Calculated properties

With GGA-PBEsol, we obtain for Y4GeBiTe2 (P2/m) a bulk modulus of 65 GPa.

Calculations on Cu2Pd2Ag4Fe (Cm) with EAM (force field) yield a bulk modulus of 126 GPa.

With PET-MAD-S 1.6 (machine-learned potential), we obtain for Ir2RhTe6 (C2/m) a bulk modulus of 79 GPa.

With PET-OMAD-S (machine-learned potential), we obtain for CaY2Cu (P4/mmm) a bulk modulus of 39 GPa.

With HSE, we obtain for AlAgSe2 (P-4m2) a bulk modulus of 57 GPa.

Calculations on GeS2-II with LDA (remark: doubtful: it relaxed to a cell whose proportions differ from the given one's by over 8%) yield a bulk modulus of 30 GPa. Measurements on GeS2 (amorphous) find a bulk modulus of 13.5 GPa.

With GGA-PBEsol, we obtain for WNb2ZrN4 (P3m1) a bulk modulus of 328 GPa.

With PET-OMat-S (machine-learned potential), we obtain for Ga4Ni3CoPt4 (P-1) a bulk modulus of 176 GPa.

Calculations on Pb3STeSe (C2/m) with GGA-PBEsol yield a bulk modulus of 51 GPa.

Calculations on TiSi4C5 (Cm) with GFN1-xTB (tight binding) yield a bulk modulus of 186 GPa.

Calculations on HfGe (Fm-3m) with r²SCAN yield a bulk modulus of 124 GPa.

With PET-OMAD-S (machine-learned potential), we obtain for AuAg5Pt9 (Cm) a bulk modulus of 200 GPa.